Computed values

With r²SCAN, we obtain for Ti4Pd4Au (space group I4/mmm) a C_abs/V of a small sphere in water (400–700 nm) of 11 μm²/μm³ and a C_abs/V of a small sphere in water (700–1350 nm) of 4.6 μm²/μm³.
Calculations on ScFe4B2 (space group Cmmm, No. 65) with r²SCAN yield an unscreened Drude plasma energy of 4.49 eV, an unscreened plasma energy (minimum over polarisation directions) of 3.93 eV, a lowest plasmon energy of 19.21 eV, a plasmonic FOM (−Re ε/Im ε) at 633 nm of 0.15, a solar absorptivity of the opaque material of 38 % and a luminous transmittance of a 10 nm thick film of 23 %.
With r²SCAN, we obtain for NaSnS2 (space group R-3m, No. 166) a G-modulus of 26.2 GPa, a Young modulus of 66.1 GPa, a lateral contraction ratio ν of 0.26, a D_calc of 3.89 g/cm3, a B of 46.3 GPa and a universal anisotropy index A^U of 0.49.
With r²SCAN, we obtain for TiPd4Au2 (space group C2/m, No. 12) a mean Bader atomic volume of titanium of 9.7 Å^3, a mean Bader atomic volume of palladium of 16.1 Å^3 and a mean Bader atomic volume of gold of 17.7 Å^3.
Calculations on Zr6O (space group P-31m, No. 162) with r²SCAN yield a Zr 4d partial density of states at the Fermi level per eV per Zr atom of 0.59 and an O 2p partial density of states at the Fermi level per eV per O atom of 0.020.
With r²SCAN+rVV10, we obtain for Ag3InCl7 (space group Cm, No. 8) a ρ × λ (worst axis) of 419 ×10⁻¹⁶ Ω m².
Calculations on Cs6Au3HBr2 (space group C2/m, No. 12) with r²SCAN+rVV10 yield a volume per atom of 43.8 Å³ per atom.
With r²SCAN, we obtain for Ca3Mg5Ag (space group P-62m, No. 189) a reflectance at 450 nm of 72 %, a reflectance at 550 nm of 77 %, a reflectance at 633 nm of 73 % and a reflectance at 650 nm of 74 %.
With r²SCAN, we obtain for SmTiGe (space group P4/nmm, No. 129) a Sm 5d partial density of states at the Fermi level per eV per Sm atom of 0.70, a Ti 3d partial density of states at the Fermi level per eV per Ti atom of 0.88, a Ge 4s partial density of states at the Fermi level per eV per Ge atom of 0.008 and a Ge 4p partial density of states at the Fermi level per eV per Ge atom of 0.10.
With r²SCAN, we obtain for ZrFeCoP2 (space group I-4m2, No. 119) a C_abs/V of a small sphere in water (400–700 nm) of 14 μm²/μm³ and a C_abs/V of a small sphere in water (700–1350 nm) of 5.1 μm²/μm³.
Calculations on Nb2PdGa3 (space group P63/mmc) with r²SCAN yield a G-modulus of 90.0 GPa, a Young modulus of 230 GPa, a lateral contraction ratio ν of 0.28, a D_calc of 9.00 g/cm3, a B of 174 GPa and a universal anisotropy index A^U of 0.02.
With GW (G0W0 from r²SCAN), we obtain for Sr4CoTaO8 (space group Cmmm, No. 65) a calculated electronic band gap of 3.05 eV.
Calculations on La3Mg7Ge4 (space group C2/m) with r²SCAN yield a G-modulus of 40.9 GPa, a Young modulus of 99.1 GPa, a lateral contraction ratio ν of 0.21, a D_calc of 4.47 g/cm3, a B of 56.7 GPa and a universal anisotropy index A^U of 0.38.
With r²SCAN, we obtain for Ti2Cu2Zn (space group Cmmm, No. 65) a real part of the dielectric function at 633 nm of -6.4 and an imaginary dielectric function ε2(633 nm) of 20.
With r²SCAN+rVV10, we obtain for Na3SmDy2Se6 (space group C2/m, No. 12) a conduction-band effective mass of 0.49 m_0.
Calculations on Ag3Au4In (space group I4/mmm, No. 139) with r²SCAN yield a plasma frequency of 7.30 eV, an rms band velocity at the Fermi level of 12.1 ×10⁵ m/s, an electrical resistivity times electron MFP of 11.7 ×10⁻¹⁶ Ω m², a smallest principal plasma frequency of 6.32 eV, a maximum Drude plasma frequency of 7.75 eV and an electrical resistivity times electron mean free path (ρ·λ) for transport along the best axis of 10.4 ×10⁻¹⁶ Ω m².